We ran PBEsol ΔSCF on r2SCAN+rVV10 geometries on an S atom (bonded to 3 Rh of the surface) of reacted H2S (split into S (on Rh) and 2 × H (on Rh)) on Rh(111) (clean surface) (areal coverage of 1.01 per square nanometer) (remark: other products may be lower) and found that its S 2p3/2 binding energy (referenced to the Fermi level, calibrated to one measured line) is 161.85 eV.
When a surface Al atom (bonded to 5 O, and to F of the adsorbate; 2.0 Å below the adsorbate-free surface's top heavy atom) beside intact adsorbed TaF5 on OH-terminated amorphous Al₂O₃ (7.2 OH nm⁻²) (areal coverage of 0.90 per square nanometer) is calculated with r2SCAN ΔSCF on r2SCAN+rVV10 geometries (remark: its lab check passed, but had no case like this; one small patch, and a learned potential made the glass; the surface is metastable, as it has a lower form; its calibration, in a metal, may not carry over; a bond of the surface opens), the Al 2p3/2 core ionization energy (relative to the vacuum level of the surface with no adsorbate, calibrated using one experimental peak) is 79.70 eV.
When the reaction Ru(EtCp)(NC4H4) → RuC11H13N(H)* (in which the surface's O-H bond parts, with what it took from the surface in brackets; Ru(EtCp)(NC4H4) = (ethylcyclopentadienyl)(pyrrolyl)ruthenium) on amorphous TiO₂ surface with an OH density of 4.1 nm⁻² (surface cell area 1.46 nm², p = 10 Pa) is calculated with transition-state theory on HSE06-D3(BJ)//r2SCAN+rVV10 (remark: r2SCAN+rVV10 missed its lab check on sticking probabilities; no saddle was found; one patch of a glass that a learned potential made; the product can fall back, so it assumes a further step that takes 1 s), the log10 of the net turnover frequency in s⁻¹ at 150 °C, neglecting competing reactions is 1.1, the log10 of the net turnover frequency in s⁻¹ at 250 °C, neglecting competing reactions is 0.9, the log10 of the net turnover frequency in s⁻¹ at 350 °C, neglecting competing reactions is 0.2 and the log10 of the net turnover frequency in s⁻¹ at 450 °C, neglecting competing reactions is -1.7.
We ran r2SCAN-D4//ωB97X-D3(BJ) on the gas-phase dissociative electron attachment e⁻ + SnHEt2 → SnHEt + C2H5⁻ (remark: not checked against measurements) and found that its thermochemical onset at 0 K is 1.92 eV.
We ran rev-vdW-DF2 on the loss of one H atom from adsorbed CH₂NC(CH₃)NC to the Ru(0001) surface, leaving CHNC(CH₃)NC* and H* (remark: this method missed its lab check) and found that its ETS − EIS, with the adsorbed reactant as initial state is 0.27 eV.
We ran ωB97X-D3(BJ) on the TiF₄ + SiH₂Cl₂ → Ti(SiHCl₂)F₃ + HF silylation transition state in the gas phase (reaction path with spin multiplicity 1) and found that its interatomic distance R(Ti-F) of the cleaving bond is 2.04 Å, its Mayer bond order of the breaking Ti–F bond is 0.44, its interatomic distance R(H-Si) of the cleaving bond is 1.91 Å, its Mayer bond order of the breaking H–Si bond is 0.23, its length of the developing titanium–silicon bond is 2.73 Å and its BO_Mayer(Ti–Si) of the forming bond is 0.68.
When the etch reaction NiCl2(s) + 2 PF3(g) → NiCl2(PF3)2(g) of periodic bulk crystal of NiCl₂ (R-3m) is calculated with ωB97M-V//r2SCAN+rVV10 (remark: only r2SCAN+rVV10 has a lab check's verdict), the overall reaction energy per removed atom is 1.40 eV.
When the reaction B-O + NH3 → B-NH2 + H-O of one molecule with one B-O bond in borosilicate glass with four B to 15 Si (modelled as Si30B8O72) (at one 1.36 Å bond picked as typical, with the attacked B bonded to 3 O, and the leaving O to 1 B and 1 Si at an angle of 145° to the bond) is calculated with PBE0-D3(BJ) on r2SCAN+rVV10 geometries (remark: not checked against measurements; the glass is a bond-switching model; other bonds change too), the energy of the molecular precursor state relative to the gas-phase molecule plus the empty glass is -1.03 eV.
We ran r2SCAN-D4/SMD//B3LYP-D4 on the aqueous cleavage of the Ti-N bond of Ti(OOH)(OH)2-NHTi(OH)3 (a cluster model of titanium nitride in peroxide) by HF with H3O⁺ (3 further explicit waters, etchant at 1 mol/L, its parts already together, a path on which the metal first binds the new group) (remark: this method missed its lab check; rough, as its top isn't a saddle; the metal has fewer neighbors than in many solids, so may react far more easily than its film; the metal may hold too few waters; ωB97M-V's barriers on metals are below measured ones; forms with a further bridge, which can be much lower, were left out) and found that its activation free energy at 25 °C (largest rise from the reactants or any earlier minimum) is 21.2 kJ/mol and its common logarithm of the transition-state theory (TST) rate per bond per second with 1 molar pre-associated etchant at 25 °C is 9.1.
We ran a mean-field microkinetic model on r2SCAN+rVV10//rev-vdW-DF2 (worse than guessing on published processes) on thermal ALD of NiAl on Al/Ni-terminated NiAl(110) using Ni(CH₂CHCH₂)₂ and then Al(C₂H₅)₃ (doses: 10 Pa for 2 s then 100 Pa for 10 s, with 5 s purges) (remark: this model missed its lab check; growth from the precursor alone may be false; the model has no sink for the precursor's carbon, so any that stays limits growth; no growth of NiAl, with solid C favoured; that may be false, as this functional puts deposition too far uphill; not yet steady) and found that its net number of Al atoms deposited per unit area per cycle at 100 °C is 0.00 atoms/nm², its net number of Ni atoms deposited per unit area per cycle at 100 °C is 0.0057 atoms/nm², its net number of Al atoms deposited per unit area per cycle at 300 °C is 0.0085 atoms/nm², its net number of Ni atoms deposited per unit area per cycle at 300 °C is 0.00 atoms/nm², its net number of Al atoms deposited per unit area per cycle at 400 °C is 0.13 atoms/nm² and its net number of Ni atoms deposited per unit area per cycle at 400 °C is 0.00 atoms/nm².
When an O atom (bonded to 1 In, 1 Ga and 2 Zn at 1.86 to 2.20 Å) (the higher in coupling of 2 such) in amorphous mixed oxide of indium, gallium and zinc in the atomic proportions 2:1:3 (pristine, quenched model 2) is calculated with DFT-r2SCAN (remark: such values missed their lab check; a learned potential made the glass), the oxygen-17 quadrupolar coupling C_Q is 2.60 MHz and the η (EFG) is 0.77.
When the reaction Sn(CH3)* + 3 F* → Sn vacancy + SnF3(CH3)(g) at a top Sn atom (originally bonded to 6 F) on SnF4(001) (1.65 nm² cell) is calculated with rev-vdW-DF2//r2SCAN+rVV10 (remark: not checked against measurements), the desorption energy of the etching product is 3.46 eV.
When Ti impurity in tantalum mononitride (TaN) (P6̄m2) (rich limits from the elemental reference phases or the onset of spontaneous vacancy formation, neglecting secondary compound phases) is calculated with optB86b-vdW on r2SCAN geometries (remark: the same calculation in r2SCAN missed its lab check; this route is in doubt), the equilibrium activation energy Q for diffusion via Ta vacancies in the Ta-rich limit, measured from its lowest-energy site is 7.17 eV and the activation energy for Ta-vacancy-mediated diffusion at equilibrium under N-rich conditions, referenced to the most stable site is 4.50 eV.
We ran a collision-limit estimate on CCSD(T)//PBE0-D3(BJ) on the gas-phase reaction As(OSiMe3)3 → As(OSiMe3)2 + OSiMe3 (remark: not checked against measurements) and found that its log10(k∞,max/s⁻¹) at 200 °C is -23.8, its log10(k∞,max/s⁻¹) at 300 °C is -16.0 and its log10(k∞,max/s⁻¹) at 400 °C is -10.5.
We ran r2SCAN+rVV10 on Sc,F-codoped polar orthorhombic HfO₂ (Pca2₁) with Sc on 6.25% of cation sites and F on 3.12% of anion sites (zero stress, one Hf₃₀Sc₂O₆₂F₂ SQS supercell, coherent switching, oxygen moving across the cation planes, Pbcm pathway) (remark: not checked against measurements) and found that its barrier height for polarization switching is 158.1 meV per formula unit, its end-point energy difference of the switching path (final minus initial) at fixed dopant arrangement is 0.0 meV per formula unit and its ½ΔP on switching, c-axis component is 66.4 μC/cm².
We ran TASK on r2SCAN geometries on Tl-doped SiGe (F-43m, 7.3×10²⁰ cm⁻³, 3.12% of Si sites substituted) (long-range-ordered alloy, regularly spaced neutral dopants, constrained to the pristine r2SCAN cell, no SO coupling) (remark: the same calculation in HSE06 missed its lab check) and found that its computed doping-induced change in the separation of the host-like conduction and valence band edges is -0.170 eV.